Formula & Symmetry & System & Theory & Calculated bandgap energy [eV] \\
\hline
monoclinic HgSb$_2$S$_4$ & C2/m & - & PBEsol+D3(BJ) & 1.07 \\
orthorhombic ordered ZrTaSi$_{0.5}$Ge$_{0.5}$ & Imma & +2% isotropic strain within the (001) plane & r2SCAN meta-GGA & 0.00 \\
orthorhombic LiZrNO & Pmmn & - & DFT (PBEsol) & 1.72 \\
double perovskite MgLa$_2$GeO$_6$ & - & - & WC & 4.28 \\
tetragonal ordered Mg$_{0.5}$Zn$_{0.5}$SnAs$_2$ & I$\bar{4}$ & using the MgCdSn$_2$As$_4$ cell parameters & DFT (PBEsol) & 0.00 \\
rhombohedral thallium copper indium chloride (TlCu$_2$InCl$_6$) & R$\bar{3}$ & under 4 GPa & GW (G₀W₀@HSE06) & 3.88 \\
trigonal cadmium zinc selenide (CdZn$_2$Se$_3$) & P3m1 & under 3 GPa & GW (G₀W₀@r²SCAN) & 2.11 \\
monoclinic zirconium niobium selenide (ZrNbSe$_4$) & P2/m & - & HSE06+D3(BJ) & 0.00 \\